Calculations on Ca5Pt [C2/m] with r²SCAN yield an atomic volume of 35 Å3/atom.
Calculations on monoclinic Na5GeP3 [P2_1/c] with r²SCAN yield an atomic volume of 21 Å3/atom.